Simulation summary

1. wurtzite GaN [P63mc], S on N's site next to a vacancy of N, charge +1, spin 1/2, about C1 symmetry, nucleus: Ga with 3 N at 1.93 to 1.98 Å, 3.09 Å from the atom with the most spin: DD-PBE0 on HSE06 geometries ⁶⁹Ga nuclear quadrupole coupling eQV_zz/h 33.6 MHz, net spin within the atom's Voronoi cell 0.162 electrons
2. monoclinic Ga2O3, (S_O–C_O) defect complex, charge +1, spin 1/2, on the O site with 3 Ga at a mean 1.91 Å and the O site with 3 Ga at a mean 1.91 Å, about C1 symmetry, nucleus: Ga with 5 O at 1.92 to 2.09 Å and 1 S at 2.35 Å, 3.32 Å from the atom with the most spin: DFT-HSE06 (remark: this charge is never the stable one) ⁶⁹Ga nuclear quadrupole coupling eQV_zz/h 7.24 MHz, nuclear quadrupole coupling asymmetry η 0.87, net spin within the atom's Voronoi cell 0.011 electrons, local s-channel spin population (PAW-sphere projection) 0.003 electrons, site-projected net spin of p character (PAW sphere) 0.004 electrons, d-projected spin magnetization within the atom's PAW sphere 0.002 electrons